amorphous indium zinc oxide with an atomic In:Zn ratio of 2:1, In atom (bonded to 5 O; 3.22 Å from the defect) at an O vacancy with one H 2.8 Å away (charge -1; as H on metal; the missing O was bonded to 3 In; the metals nearest to the vacant site are In at 1.4 Å, Zn at 2.0 Å, Zn at 2.4 Å, In at 2.5 Å and Zn at 3.2 Å) by HSE06 on r2SCAN geometries (remark: such values missed their lab check, which had only other elements; a learned potential made the glass; the structure isn't a minimum in HSE06; it may ionize in a larger cell; metals trap two of the electrons, and in HSE06 such forms are almost never as stable as charge +1) -> quadrupole coupling C_Q of ¹¹⁵In -165 MHz